First-principles data

LAK on r2SCAN geometries run on amorphous-phase InGaZnO4, Zn atom (neighbours O at 1.93, 1.97, 2.05 and 2.11 Å; H at 1.73 Å; nearest metal In at 3.16 Å; 1.73 Å from the defect) at interstitial H (charge 0; as H on metal; nearest metals Zn at 1.7 Å, Zn at 2.7 Å, Zn at 2.8 Å, Ga at 2.9 Å and Zn at 3.0 Å) (remark: a learned potential made the glass; the isotropic part lacks core polarization; this form is never the stable one in HSE06) finished: isotropic ⁶⁷Zn hyperfine coupling = -7.5 MHz, principal ⁶⁷Zn hyperfine value (smallest in size) = -10.7 MHz, principal ⁶⁷Zn hyperfine value (middle in size) = 15.3 MHz, principal ⁶⁷Zn hyperfine value (largest in size) = -27.2 MHz